DFT results

* HfLa$_2$O$_6$Sr (R3, no. 146): mBEEF V/N 15.9 Å³ per atom
* Pb$_2$SSe (I4$_1$/amd, no. 141), at 3 GPa: SevenNet-l3i5 (machine-learned potential) V/N 27.1 Å³ per atom
* AlBaO$_8$P$_2$ (P$\bar{3}$m1, no. 164): SCAN+rVV10 V/N 13.2 Å³ per atom
* Nb4WCr (P4/mmm): SevenNet-l3i5 (machine-learned potential) V/N 16.9 Å³ per atom